Relaxed structures from a DFT study of SiMe3Cl adsorbed on hydroxylated α-Al2O3(0001), with 5.1 terminal OH and 5.1 bridging OH per nm²

They can include metastable forms and reference structures, such as a clean host or a free molecule. Learned potentials proposed many of the starting structures, and made any amorphous part.

A slab (Al56C3ClH37O98Si), relaxed in r2SCAN+rVV10 with the first 56 atoms held:
196
Lattice="12.5758 0 0 -6.2879 10.891 0 0 0 33" pbc="T T F"
H 12.078 0.426 5.001
H 7.579 1.984 5.002
H 3.086 3.545 5.004
H -1.402 5.098 5.001
H 6.686 6.653 5.001
H 2.189 8.203 5
H -2.3 9.76 5
O 7.993 1.371 5.608
O 3.509 2.935 5.607
O -0.982 4.489 5.608
O 7.103 6.043 5.608
O 2.608 7.595 5.608
O -1.886 9.149 5.608
O 6.199 10.703 5.608
H 1.772 1.181 7.071
H 9.855 2.739 7.071
H 5.361 4.297 7.069
H 0.868 5.855 7.068
H -3.622 7.409 7.069
H 4.464 8.963 7.069
H -0.028 10.52 7.068
Al 7.934 1.521 7.303
Al 3.443 3.078 7.303
Al -1.048 4.633 7.303
Al 7.036 6.189 7.303
Al 2.545 7.744 7.303
Al -1.947 9.3 7.302
Al 6.138 10.855 7.303
O 1.209 1.086 7.858
O 9.293 2.642 7.858
O 4.803 4.198 7.859
O 0.311 5.755 7.858
O -4.18 7.31 7.858
O 3.904 8.866 7.857
O -0.588 10.422 7.856
O 10.981 0.625 8.012
O 3.784 1.529 8.037
O 6.489 2.181 8.012
O -0.707 3.085 8.038
O 1.997 3.737 8.011
O 7.378 4.64 8.038
O -2.493 5.293 8.012
O 2.887 6.196 8.038
O 5.591 6.848 8.012
O -1.605 7.752 8.038
O 1.1 8.405 8.012
O 6.479 9.307 8.038
O -3.392 9.96 8.012
O 1.988 10.864 8.038
Al 5.336 1.127 8.858
Al 0.845 2.683 8.858
Al 8.929 4.239 8.858
Al 4.438 5.795 8.858
Al -0.054 7.351 8.858
Al -4.545 8.906 8.858
Al 3.539 10.462 8.858
Al 2.732 0.52 9.203
Al 10.817 2.076 9.203
Al 6.325 3.632 9.203
Al 1.834 5.188 9.202
Al -2.658 6.744 9.202
Al 5.427 8.3 9.203
Al 0.936 9.856 9.203
O 4.304 0.079 10.099
O 6.745 0.548 10.129
O 9.607 0.964 10.141
O -0.186 1.635 10.098
O 2.255 2.103 10.129
O 5.115 2.519 10.141
O 7.897 3.191 10.098
O 10.338 3.66 10.128
O 0.625 4.076 10.139
O 3.407 4.746 10.097
O 5.848 5.215 10.129
O 8.709 5.632 10.14
O -1.086 6.304 10.097
O 1.356 6.773 10.127
O 4.218 7.188 10.139
O 6.999 7.859 10.098
O -3.135 8.328 10.129
O -0.274 8.744 10.141
O 2.508 9.415 10.098
O 4.949 9.883 10.129
O -4.765 10.299 10.141
Al 12.56 0.004 10.956
Al 8.069 1.56 10.955
Al 3.578 3.116 10.956
Al -0.914 4.673 10.951
Al 7.171 6.228 10.954
Al 2.68 7.783 10.953
Al -1.813 9.34 10.956
Al 5.405 1.03 11.463
Al 0.914 2.586 11.462
Al 8.998 4.142 11.461
Al 4.508 5.698 11.461
Al 0.015 7.256 11.46
Al -4.476 8.81 11.462
Al 3.609 10.366 11.463
O 8.358 0.07 12.279
O 11.221 0.488 12.29
O 1.087 0.956 12.322
O 3.867 1.626 12.28
O 6.728 2.043 12.289
O 9.17 2.511 12.32
O -0.626 3.182 12.273
O 2.239 3.599 12.287
O 4.68 4.067 12.321
O 7.46 4.737 12.276
O -2.255 5.156 12.287
O 0.187 5.625 12.313
O 2.97 6.295 12.271
O 5.831 6.711 12.287
O 8.273 7.18 12.32
O -1.523 7.85 12.278
O 1.339 8.269 12.288
O 3.783 8.736 12.32
O 6.562 9.406 12.278
O -3.153 9.823 12.291
O -0.71 10.29 12.322
Al 2.657 0.514 13.223
Al 10.742 2.071 13.22
Al 6.251 3.626 13.221
Al 1.759 5.184 13.211
Al -2.731 6.738 13.221
Al 5.354 8.293 13.223
Al 0.861 9.85 13.223
Al -0.847 4.579 13.547
Al 8.137 1.465 13.555
Al 3.647 3.021 13.557
Al 7.24 6.131 13.552
Al 2.75 7.69 13.55
Al -1.742 9.243 13.555
Al -6.235 10.801 13.556
O 6.982 0.414 14.409
O 9.688 1.06 14.381
O 2.491 1.97 14.411
O 5.198 2.616 14.385
O -1.996 3.526 14.404
O 0.704 4.176 14.365
O 6.087 5.08 14.406
O 8.79 5.726 14.38
O 1.598 6.634 14.395
O 4.296 7.281 14.379
O -2.894 8.193 14.41
O -0.192 8.836 14.384
O 5.188 9.748 14.407
O -4.686 10.392 14.387
O -0.312 1.505 14.566
O 7.773 3.06 14.561
O 3.281 4.615 14.565
O -1.212 6.172 14.56
O 6.868 7.725 14.556
O 2.383 9.282 14.568
O -2.11 10.838 14.561
Al 5.535 1.069 15.123
Al 1.043 2.637 15.113
Al 9.134 4.18 15.117
Al 4.641 5.736 15.117
Al 0.156 7.285 15.112
Al -4.347 8.839 15.115
Al 3.743 10.405 15.12
H 11.709 1.404 15.357
H 7.224 2.957 15.356
H 2.721 4.515 15.353
H -1.761 6.068 15.355
H 6.336 7.608 15.361
H 1.827 9.177 15.358
H -2.665 10.739 15.353
O 5.453 1.21 16.819
O 0.964 2.83 16.8
O 9.065 4.31 16.813
O 4.585 5.878 16.814
O 0.127 7.402 16.807
O -4.45 8.893 16.817
O 3.704 10.559 16.815
H 5.689 0.488 17.407
H 1.394 2.241 17.421
H 9.495 3.698 17.409
H 5.042 5.284 17.407
H 0.546 6.776 17.395
H -3.793 8.457 17.362
H 4.098 9.923 17.412
H 1.966 0.259 17.97
H 3.313 1.399 18.233
Cl -1.63 9.295 18.638
C 2.554 0.787 18.726
H 1.894 1.429 19.317
H -4.78 8.78 19.698
Si -2.941 10.413 19.829
C -4.201 9.23 20.507
H 5.13 0.967 20.736
H -3.733 8.431 21.083
C 4.374 0.306 21.164
H -4.897 9.758 21.164
H 3.744 0.901 21.831
H -1.403 10.443 21.766

A slab (Al56C3ClH37O98Si), relaxed in r2SCAN+rVV10 with the first 56 atoms held:
196
Lattice="12.5758 0 0 -6.2879 10.891 0 0 0 33" pbc="T T F"
H 12.078 0.426 5.001
H 7.579 1.984 5.002
H 3.086 3.545 5.004
H -1.402 5.098 5.001
H 6.686 6.653 5.001
H 2.189 8.203 5
H -2.3 9.76 5
O 7.993 1.371 5.608
O 3.509 2.935 5.607
O -0.982 4.489 5.608
O 7.103 6.043 5.608
O 2.608 7.595 5.608
O -1.886 9.149 5.608
O 6.199 10.703 5.608
H 1.772 1.181 7.071
H 9.855 2.739 7.071
H 5.361 4.297 7.069
H 0.868 5.855 7.068
H -3.622 7.409 7.069
H 4.464 8.963 7.069
H -0.028 10.52 7.068
Al 7.934 1.521 7.303
Al 3.443 3.078 7.303
Al -1.048 4.633 7.303
Al 7.036 6.189 7.303
Al 2.545 7.744 7.303
Al -1.947 9.3 7.302
Al 6.138 10.855 7.303
O 1.209 1.086 7.858
O 9.293 2.642 7.858
O 4.803 4.198 7.859
O 0.311 5.755 7.858
O -4.18 7.31 7.858
O 3.904 8.866 7.857
O -0.588 10.422 7.856
O 10.981 0.625 8.012
O 3.784 1.529 8.037
O 6.489 2.181 8.012
O -0.707 3.085 8.038
O 1.997 3.737 8.011
O 7.378 4.64 8.038
O -2.493 5.293 8.012
O 2.887 6.196 8.038
O 5.591 6.848 8.012
O -1.605 7.752 8.038
O 1.1 8.405 8.012
O 6.479 9.307 8.038
O -3.392 9.96 8.012
O 1.988 10.864 8.038
Al 5.336 1.127 8.858
Al 0.845 2.683 8.858
Al 8.929 4.239 8.858
Al 4.438 5.795 8.858
Al -0.054 7.351 8.858
Al -4.545 8.906 8.858
Al 3.539 10.462 8.858
Al 2.732 0.521 9.203
Al 10.817 2.076 9.203
Al 6.325 3.632 9.203
Al 1.834 5.189 9.203
Al -2.657 6.744 9.203
Al 5.427 8.3 9.203
Al 0.936 9.856 9.202
O 4.304 0.08 10.096
O 6.745 0.549 10.127
O 9.608 0.964 10.139
O -0.186 1.635 10.098
O 2.255 2.105 10.129
O 5.115 2.52 10.141
O 7.898 3.191 10.098
O 10.339 3.66 10.129
O 0.625 4.076 10.141
O 3.406 4.747 10.099
O 5.847 5.215 10.129
O 8.709 5.632 10.14
O -1.085 6.302 10.098
O 1.356 6.771 10.129
O 4.217 7.187 10.141
O 6.999 7.858 10.098
O -3.136 8.328 10.127
O -0.274 8.744 10.139
O 2.508 9.414 10.097
O 4.95 9.883 10.129
O -4.765 10.299 10.14
Al 12.561 0.005 10.954
Al 8.07 1.56 10.953
Al 3.577 3.117 10.956
Al -0.914 4.671 10.955
Al 7.171 6.228 10.955
Al 2.68 7.784 10.955
Al -1.812 9.341 10.951
Al 5.405 1.033 11.46
Al 0.914 2.587 11.463
Al 8.998 4.142 11.462
Al 4.507 5.698 11.463
Al 0.015 7.254 11.461
Al -4.476 8.81 11.461
Al 3.611 10.366 11.461
O 8.36 0.072 12.271
O 11.221 0.488 12.288
O 1.088 0.957 12.321
O 3.867 1.627 12.278
O 6.729 2.045 12.288
O 9.172 2.512 12.32
O -0.624 3.183 12.278
O 2.237 3.6 12.291
O 4.679 4.067 12.322
O 7.46 4.738 12.277
O -2.254 5.155 12.288
O 0.189 5.624 12.322
O 2.968 6.294 12.28
O 5.83 6.711 12.289
O 8.272 7.179 12.319
O -1.524 7.85 12.273
O 1.34 8.267 12.286
O 3.781 8.735 12.321
O 6.562 9.406 12.276
O -3.153 9.824 12.287
O -0.711 10.293 12.312
Al 2.659 0.515 13.222
Al 10.744 2.07 13.223
Al 6.251 3.626 13.222
Al 1.759 5.182 13.223
Al -2.732 6.738 13.219
Al 5.353 8.294 13.221
Al 0.861 9.851 13.21
Al -1.745 9.246 13.547
Al 8.14 1.466 13.55
Al 3.648 3.021 13.557
Al -0.845 4.577 13.554
Al 7.24 6.132 13.554
Al 2.748 7.689 13.556
Al -6.233 10.8 13.553
O 6.989 0.41 14.395
O 9.687 1.058 14.379
O 2.496 1.97 14.411
O 5.198 2.612 14.385
O -1.998 3.525 14.406
O 0.704 4.169 14.384
O 6.085 5.081 14.406
O 8.789 5.727 14.38
O 1.593 6.638 14.412
O 4.299 7.285 14.383
O -2.895 8.193 14.403
O -0.194 8.843 14.366
O 5.189 9.749 14.406
O -4.684 10.394 14.38
O -0.315 1.503 14.561
O 7.773 3.059 14.567
O 3.282 4.615 14.567
O -1.211 6.172 14.562
O 6.875 7.727 14.561
O 2.382 9.283 14.564
O -2.11 10.839 14.558
Al 5.545 1.06 15.111
Al 1.046 2.62 15.119
Al 9.133 4.182 15.119
Al 4.641 5.739 15.12
Al 0.143 7.303 15.112
Al -4.34 8.847 15.117
Al 3.742 10.403 15.117
H 11.723 1.386 15.362
H 7.216 2.955 15.356
H 2.725 4.514 15.356
H -1.765 6.072 15.354
H 6.328 7.621 15.358
H 1.822 9.184 15.351
H -2.658 10.733 15.354
O 5.513 1.168 16.807
O 0.955 2.703 16.82
O 9.093 4.335 16.814
O 4.587 5.895 16.817
O 0.052 7.486 16.8
O -4.408 8.976 16.813
O 3.684 10.543 16.813
H 5.939 0.544 17.392
H 1.597 2.26 17.378
H 9.489 3.703 17.412
H 4.836 5.167 17.392
H 0.472 6.889 17.42
H -3.976 8.363 17.407
H 4.141 9.947 17.405
H 1.066 4.872 18.074
H 2.386 6.074 18.087
Cl 3.842 3.127 18.615
C 1.708 5.487 18.712
H 1.09 6.162 19.311
Si 2.696 4.386 19.833
H 0.932 2.707 20.216
H 4.546 5.964 20.236
C 1.599 3.289 20.855
C 3.891 5.362 20.868
H 2.184 2.594 21.46
H 0.98 3.888 21.528
H 4.515 4.709 21.48
H 3.353 6.04 21.536

A slab (Al56C3ClH37O98Si), relaxed in r2SCAN+rVV10 with the first 56 atoms held:
196
Lattice="12.5758 0 0 -6.2879 10.891 0 0 0 33" pbc="T T F"
H 12.078 0.426 5.001
H 7.579 1.984 5.002
H 3.086 3.545 5.004
H -1.402 5.098 5.001
H 6.686 6.653 5.001
H 2.189 8.203 5
H -2.3 9.76 5
O 7.993 1.371 5.608
O 3.509 2.935 5.607
O -0.982 4.489 5.608
O 7.103 6.043 5.608
O 2.608 7.595 5.608
O -1.886 9.149 5.608
O 6.199 10.703 5.608
H 1.772 1.181 7.071
H 9.855 2.739 7.071
H 5.361 4.297 7.069
H 0.868 5.855 7.068
H -3.622 7.409 7.069
H 4.464 8.963 7.069
H -0.028 10.52 7.068
Al 7.934 1.521 7.303
Al 3.443 3.078 7.303
Al -1.048 4.633 7.303
Al 7.036 6.189 7.303
Al 2.545 7.744 7.303
Al -1.947 9.3 7.302
Al 6.138 10.855 7.303
O 1.209 1.086 7.858
O 9.293 2.642 7.858
O 4.803 4.198 7.859
O 0.311 5.755 7.858
O -4.18 7.31 7.858
O 3.904 8.866 7.857
O -0.588 10.422 7.856
O 10.981 0.625 8.012
O 3.784 1.529 8.037
O 6.489 2.181 8.012
O -0.707 3.085 8.038
O 1.997 3.737 8.011
O 7.378 4.64 8.038
O -2.493 5.293 8.012
O 2.887 6.196 8.038
O 5.591 6.848 8.012
O -1.605 7.752 8.038
O 1.1 8.405 8.012
O 6.479 9.307 8.038
O -3.392 9.96 8.012
O 1.988 10.864 8.038
Al 5.336 1.127 8.858
Al 0.845 2.683 8.858
Al 8.929 4.239 8.858
Al 4.438 5.795 8.858
Al -0.054 7.351 8.858
Al -4.545 8.906 8.858
Al 3.539 10.462 8.858
Al 2.732 0.52 9.202
Al 10.816 2.077 9.202
Al 6.325 3.632 9.202
Al 1.834 5.189 9.202
Al -2.658 6.744 9.202
Al 5.427 8.3 9.202
Al 0.935 9.856 9.202
O 4.305 0.079 10.097
O 6.745 0.548 10.128
O 9.607 0.964 10.14
O -0.188 1.636 10.096
O 2.254 2.105 10.127
O 5.116 2.52 10.139
O 7.898 3.191 10.098
O 10.339 3.66 10.129
O 0.624 4.076 10.141
O 3.406 4.747 10.098
O 5.847 5.216 10.128
O 8.709 5.632 10.141
O -1.086 6.303 10.1
O 1.355 6.771 10.129
O 4.217 7.187 10.14
O 6.999 7.858 10.098
O -3.135 8.327 10.129
O -0.274 8.743 10.141
O 2.507 9.414 10.098
O 4.948 9.883 10.127
O -4.765 10.299 10.139
Al 12.56 0.005 10.951
Al 8.069 1.56 10.954
Al 3.578 3.116 10.953
Al -0.915 4.672 10.956
Al 7.17 6.227 10.955
Al 2.679 7.784 10.954
Al -1.812 9.339 10.955
Al 5.406 1.03 11.461
Al 0.913 2.589 11.46
Al 8.998 4.143 11.462
Al 4.506 5.698 11.462
Al 0.015 7.254 11.463
Al -4.477 8.809 11.461
Al 3.608 10.366 11.461
O 8.358 0.07 12.276
O 11.219 0.488 12.286
O 1.085 0.957 12.312
O 3.868 1.627 12.271
O 6.729 2.043 12.287
O 9.172 2.512 12.32
O -0.625 3.183 12.278
O 2.237 3.601 12.288
O 4.68 4.068 12.319
O 7.46 4.738 12.277
O -2.255 5.155 12.291
O 0.188 5.623 12.322
O 2.968 6.294 12.277
O 5.83 6.711 12.288
O 8.272 7.179 12.321
O -1.523 7.849 12.28
O 1.338 8.267 12.289
O 3.78 8.735 12.318
O 6.559 9.405 12.272
O -3.152 9.822 12.286
O -0.711 10.291 12.321
Al 2.657 0.516 13.21
Al 10.742 2.071 13.222
Al 6.252 3.625 13.222
Al 1.759 5.182 13.222
Al -2.733 6.738 13.223
Al 5.352 8.294 13.218
Al 0.861 9.85 13.221
Al 3.648 3.022 13.55
Al -6.237 10.802 13.546
Al 8.139 1.464 13.552
Al -0.843 4.577 13.557
Al 7.238 6.133 13.554
Al 2.747 7.688 13.553
Al -1.744 9.244 13.556
O 6.985 0.413 14.406
O 9.687 1.058 14.381
O 2.497 1.966 14.395
O 5.194 2.613 14.379
O -1.997 3.526 14.411
O 0.706 4.168 14.386
O 6.085 5.081 14.406
O 8.787 5.725 14.383
O 1.592 6.637 14.407
O 4.297 7.283 14.38
O -2.9 8.194 14.412
O -0.194 8.841 14.385
O 5.189 9.749 14.403
O -4.686 10.4 14.366
O -0.315 1.505 14.555
O 7.768 3.058 14.559
O 3.281 4.615 14.565
O -1.211 6.171 14.567
O 6.871 7.728 14.56
O 2.381 9.283 14.559
O -2.11 10.839 14.562
Al 5.538 1.068 15.116
Al 1.052 2.616 15.111
Al 9.128 4.175 15.117
Al 4.64 5.738 15.118
Al 0.149 7.295 15.122
Al -4.351 8.858 15.112
Al 3.743 10.402 15.116
H 11.714 1.401 15.352
H 7.232 2.941 15.361
H 2.725 4.511 15.355
H -1.767 6.069 15.357
H 6.318 7.629 15.353
H 1.836 9.178 15.357
H -2.67 10.74 15.35
O 5.477 1.2 16.813
O 1.012 2.713 16.806
O 9.025 4.256 16.817
O 4.594 5.887 16.813
O 0.095 7.44 16.821
O -4.45 9.037 16.799
O 3.668 10.523 16.812
H 5.942 0.608 17.402
H 1.44 2.088 17.39
H 9.677 3.838 17.381
H 4.997 5.259 17.411
H 0.362 6.713 17.389
H -4.042 8.432 17.419
H 4.104 9.913 17.405
H -3.444 6.395 18.098
H -2.141 7.616 18.056
Cl -0.671 4.661 18.604
C -2.796 7.03 18.708
H -3.409 7.708 19.31
Si -1.744 5.984 19.823
H 0.106 7.595 20.011
H 9.106 4.322 20.394
C -0.49 7.017 20.721
C -2.772 4.939 20.965
H 0.186 6.402 21.317
H -0.987 7.722 21.392
H -2.15 4.279 21.57
H 9.22 5.571 21.639

A slab (Al56C3ClH37O98Si), relaxed in r2SCAN+rVV10 with the first 56 atoms held:
196
Lattice="12.5758 0 0 -6.2879 10.891 0 0 0 33" pbc="T T F"
H 12.078 0.426 5.001
H 7.579 1.984 5.002
H 3.086 3.545 5.004
H -1.402 5.098 5.001
H 6.686 6.653 5.001
H 2.189 8.203 5
H -2.3 9.76 5
O 7.993 1.371 5.608
O 3.509 2.935 5.607
O -0.982 4.489 5.608
O 7.103 6.043 5.608
O 2.608 7.595 5.608
O -1.886 9.149 5.608
O 6.199 10.703 5.608
H 1.772 1.181 7.071
H 9.855 2.739 7.071
H 5.361 4.297 7.069
H 0.868 5.855 7.068
H -3.622 7.409 7.069
H 4.464 8.963 7.069
H -0.028 10.52 7.068
Al 7.934 1.521 7.303
Al 3.443 3.078 7.303
Al -1.048 4.633 7.303
Al 7.036 6.189 7.303
Al 2.545 7.744 7.303
Al -1.947 9.3 7.302
Al 6.138 10.855 7.303
O 1.209 1.086 7.858
O 9.293 2.642 7.858
O 4.803 4.198 7.859
O 0.311 5.755 7.858
O -4.18 7.31 7.858
O 3.904 8.866 7.857
O -0.588 10.422 7.856
O 10.981 0.625 8.012
O 3.784 1.529 8.037
O 6.489 2.181 8.012
O -0.707 3.085 8.038
O 1.997 3.737 8.011
O 7.378 4.64 8.038
O -2.493 5.293 8.012
O 2.887 6.196 8.038
O 5.591 6.848 8.012
O -1.605 7.752 8.038
O 1.1 8.405 8.012
O 6.479 9.307 8.038
O -3.392 9.96 8.012
O 1.988 10.864 8.038
Al 5.336 1.127 8.858
Al 0.845 2.683 8.858
Al 8.929 4.239 8.858
Al 4.438 5.795 8.858
Al -0.054 7.351 8.858
Al -4.545 8.906 8.858
Al 3.539 10.462 8.858
Al 2.732 0.521 9.203
Al 10.817 2.076 9.202
Al 6.325 3.632 9.202
Al 1.834 5.188 9.203
Al -2.657 6.744 9.202
Al 5.427 8.3 9.203
Al 0.936 9.856 9.202
O 4.304 0.08 10.098
O 6.745 0.548 10.127
O 9.607 0.964 10.138
O -0.186 1.636 10.097
O 2.255 2.106 10.13
O 5.115 2.52 10.141
O 7.898 3.191 10.095
O 10.34 3.66 10.128
O 0.626 4.076 10.141
O 3.405 4.747 10.099
O 5.847 5.216 10.129
O 8.71 5.632 10.139
O -1.084 6.303 10.098
O 1.356 6.772 10.129
O 4.217 7.187 10.141
O 6.999 7.858 10.098
O -3.135 8.328 10.129
O -0.274 8.744 10.14
O 2.508 9.414 10.098
O 4.949 9.882 10.127
O -4.766 10.299 10.14
Al 12.559 0.005 10.953
Al 8.07 1.56 10.951
Al 3.578 3.117 10.958
Al -0.913 4.671 10.956
Al 7.171 6.227 10.953
Al 2.679 7.784 10.955
Al -1.812 9.34 10.954
Al 5.404 1.032 11.461
Al 0.915 2.587 11.463
Al 9.001 4.143 11.46
Al 4.507 5.7 11.463
Al 0.016 7.254 11.462
Al -4.476 8.81 11.462
Al 3.609 10.365 11.461
O 8.356 0.07 12.271
O 11.221 0.486 12.282
O 1.088 0.956 12.319
O 3.866 1.628 12.279
O 6.729 2.044 12.285
O 9.172 2.513 12.315
O -0.622 3.183 12.277
O 2.238 3.602 12.296
O 4.677 4.069 12.321
O 7.462 4.739 12.27
O -2.252 5.155 12.287
O 0.189 5.623 12.322
O 2.968 6.294 12.28
O 5.83 6.713 12.289
O 8.274 7.179 12.319
O -1.522 7.851 12.276
O 1.339 8.267 12.289
O 3.78 8.734 12.321
O 6.561 9.403 12.278
O -3.152 9.824 12.289
O -0.711 10.292 12.318
Al 2.657 0.516 13.221
Al 10.744 2.069 13.22
Al 6.253 3.625 13.214
Al 1.758 5.185 13.222
Al -2.729 6.737 13.219
Al 5.351 8.293 13.225
Al 0.861 9.851 13.215
Al 8.138 1.466 13.547
Al 7.244 6.132 13.548
Al 6.34 10.797 13.55
Al 3.647 3.025 13.56
Al -0.842 4.576 13.556
Al 2.746 7.69 13.556
Al -1.743 9.245 13.553
O 6.985 0.413 14.402
O 9.684 1.061 14.368
O 2.496 1.971 14.414
O 5.198 2.615 14.379
O -1.997 3.526 14.406
O 0.71 4.168 14.389
O 6.092 5.075 14.391
O 8.791 5.725 14.379
O 1.593 6.637 14.409
O 4.294 7.283 14.385
O -2.896 8.192 14.405
O -0.192 8.842 14.379
O 5.185 9.749 14.407
O -4.687 10.394 14.381
O -0.324 1.501 14.538
O 7.773 3.059 14.558
O 3.291 4.621 14.591
O -1.21 6.171 14.561
O 6.874 7.722 14.569
O 2.384 9.284 14.565
O -2.109 10.839 14.565
Al 5.541 1.069 15.115
Al 1.037 2.61 15.113
Al 9.133 4.178 15.116
Al 4.66 5.741 15.113
Al 0.145 7.297 15.121
Al -4.342 8.847 15.117
Al 3.74 10.415 15.115
H 1.819 9.19 15.35
H 11.733 1.392 15.353
H 7.221 2.952 15.35
H 2.71 4.535 15.365
H -1.763 6.068 15.354
H 6.337 7.598 15.371
H -2.663 10.734 15.357
O 5.488 1.218 16.811
O 0.86 2.642 16.802
O 9.061 4.313 16.813
O 4.763 5.923 16.809
O 0.075 7.44 16.817
O -4.388 8.987 16.814
O 3.669 10.615 16.802
H 5.206 5.259 17.339
H 5.915 0.606 17.409
H 1.338 2.092 17.421
H 9.512 3.711 17.403
H 0.457 6.76 17.381
H -3.952 8.371 17.401
H 3.964 9.963 17.436
H 3.757 7.756 17.972
H 2.155 8.485 18.255
Cl 1.765 5.152 18.53
C 3.043 8.071 18.738
H 3.494 8.85 19.361
H 4.868 5.605 19.808
Si 2.61 6.602 19.784
C 4.116 5.84 20.562
H 0.416 7.411 20.568
C 1.313 7.017 21.05
H 3.867 4.922 21.096
H 4.566 6.536 21.276
H 1.026 6.137 21.629
H 1.684 7.775 21.744

A slab (Al56C3ClH37O98Si), relaxed in r2SCAN+rVV10 with the first 56 atoms held:
196
Lattice="12.5758 0 0 -6.2879 10.891 0 0 0 33" pbc="T T F"
H 12.078 0.426 5.001
H 7.579 1.984 5.002
H 3.086 3.545 5.004
H -1.402 5.098 5.001
H 6.686 6.653 5.001
H 2.189 8.203 5
H -2.3 9.76 5
O 7.993 1.371 5.608
O 3.509 2.935 5.607
O -0.982 4.489 5.608
O 7.103 6.043 5.608
O 2.608 7.595 5.608
O -1.886 9.149 5.608
O 6.199 10.703 5.608
H 1.772 1.181 7.071
H 9.855 2.739 7.071
H 5.361 4.297 7.069
H 0.868 5.855 7.068
H -3.622 7.409 7.069
H 4.464 8.963 7.069
H -0.028 10.52 7.068
Al 7.934 1.521 7.303
Al 3.443 3.078 7.303
Al -1.048 4.633 7.303
Al 7.036 6.189 7.303
Al 2.545 7.744 7.303
Al -1.947 9.3 7.302
Al 6.138 10.855 7.303
O 1.209 1.086 7.858
O 9.293 2.642 7.858
O 4.803 4.198 7.859
O 0.311 5.755 7.858
O -4.18 7.31 7.858
O 3.904 8.866 7.857
O -0.588 10.422 7.856
O 10.981 0.625 8.012
O 3.784 1.529 8.037
O 6.489 2.181 8.012
O -0.707 3.085 8.038
O 1.997 3.737 8.011
O 7.378 4.64 8.038
O -2.493 5.293 8.012
O 2.887 6.196 8.038
O 5.591 6.848 8.012
O -1.605 7.752 8.038
O 1.1 8.405 8.012
O 6.479 9.307 8.038
O -3.392 9.96 8.012
O 1.988 10.864 8.038
Al 5.336 1.127 8.858
Al 0.845 2.683 8.858
Al 8.929 4.239 8.858
Al 4.438 5.795 8.858
Al -0.054 7.351 8.858
Al -4.545 8.906 8.858
Al 3.539 10.462 8.858
Al 2.733 0.522 9.204
Al 10.816 2.077 9.201
Al 6.324 3.633 9.203
Al 1.835 5.187 9.203
Al -2.656 6.743 9.203
Al 5.427 8.3 9.202
Al 0.934 9.855 9.201
O 4.303 0.079 10.101
O 6.745 0.547 10.129
O 9.606 0.964 10.14
O -0.187 1.635 10.092
O 2.257 2.104 10.129
O 5.115 2.518 10.142
O 7.895 3.192 10.099
O 10.334 3.66 10.123
O 0.627 4.076 10.14
O 3.408 4.747 10.097
O 5.848 5.219 10.13
O 8.708 5.635 10.14
O -1.084 6.3 10.1
O 1.355 6.77 10.126
O 4.219 7.189 10.141
O 6.999 7.861 10.1
O -3.136 8.328 10.13
O -0.274 8.743 10.138
O 2.507 9.415 10.096
O 4.95 9.884 10.127
O -4.765 10.298 10.141
Al 12.561 0.01 10.945
Al 2.678 7.781 10.95
Al 8.067 1.561 10.954
Al 3.578 3.118 10.961
Al -0.914 4.666 10.956
Al 7.171 6.23 10.955
Al -1.81 9.337 10.953
Al 5.403 1.031 11.464
Al 0.916 2.593 11.467
Al 8.998 4.143 11.46
Al 4.506 5.699 11.465
Al 0.018 7.241 11.464
Al -4.477 8.815 11.462
Al 3.606 10.368 11.455
O 8.36 0.072 12.277
O 11.217 0.49 12.283
O 1.09 0.96 12.31
O 3.87 1.625 12.292
O 6.729 2.043 12.289
O 9.169 2.511 12.321
O -0.642 3.184 12.25
O 2.246 3.593 12.291
O 4.685 4.064 12.314
O 7.462 4.743 12.273
O -2.256 5.154 12.285
O 0.193 5.614 12.328
O 2.966 6.289 12.274
O 5.833 6.721 12.296
O 8.272 7.187 12.327
O -1.52 7.847 12.274
O 1.337 8.262 12.283
O 3.777 8.742 12.314
O 6.559 9.409 12.283
O -3.154 9.824 12.297
O -0.708 10.288 12.319
Al 2.656 0.529 13.228
Al 10.748 2.081 13.216
Al 6.251 3.628 13.213
Al -2.726 6.728 13.212
Al 5.341 8.309 13.214
Al 0.864 9.845 13.215
Al 1.762 5.154 13.252
Al 2.739 7.674 13.539
Al -1.735 9.24 13.547
Al -6.25 10.832 13.535
Al 8.138 1.467 13.553
Al 3.649 3.032 13.571
Al -0.835 4.557 13.555
Al 7.241 6.138 13.555
O 6.988 0.409 14.406
O 9.691 1.063 14.389
O 2.508 1.971 14.441
O 5.205 2.612 14.388
O -2.014 3.53 14.408
O 0.692 4.093 14.358
O 6.088 5.08 14.394
O 8.789 5.732 14.379
O 1.593 6.625 14.406
O 4.297 7.302 14.364
O -2.887 8.182 14.401
O -0.191 8.829 14.383
O 5.191 9.77 14.419
O -4.709 10.415 14.37
O -0.317 1.565 14.514
O 2.368 9.273 14.535
O 7.77 3.06 14.564
O 3.3 4.63 14.557
O -1.207 6.158 14.561
O 6.893 7.724 14.626
O -2.108 10.818 14.573
Al 5.537 1.06 15.115
Al 9.12 4.187 15.116
Al 4.646 5.757 15.101
Al 0.15 7.279 15.118
Al -4.324 8.867 15.073
Al 3.714 10.392 15.1
H 11.675 1.404 15.271
Al 1.117 2.615 15.282
H 7.193 2.967 15.339
H 1.812 9.181 15.327
H 2.774 4.48 15.396
H -1.76 6.051 15.352
H 6.318 7.583 15.399
H -2.607 10.658 15.394
H 1.329 0.351 16.403
O 0.953 1.206 16.699
O -4.187 9.346 16.721
O 5.478 1.15 16.819
O 9.061 4.345 16.813
O 4.774 6.079 16.774
O 0.098 7.393 16.821
O 3.542 10.487 16.798
Cl 1.783 3.948 17.006
H 0.553 6.734 17.349
H 5.968 0.547 17.377
H 9.46 3.72 17.419
H 5.092 5.435 17.406
H -3.782 8.822 17.412
H 3.765 9.771 17.392
H 10.67 1.769 17.683
H 5.888 9.747 17.82
H -0.9 3.247 17.87
Si 0.378 1.166 18.324
C -1.126 2.258 18.277
C 6.203 10.295 18.708
H 2.662 1.289 19.212
H -5.54 9.751 19.153
H 11.055 2.398 19.287
H 5.377 10.289 19.425
C 1.697 1.708 19.51
H 1.809 2.789 19.563
H 1.462 1.328 20.508
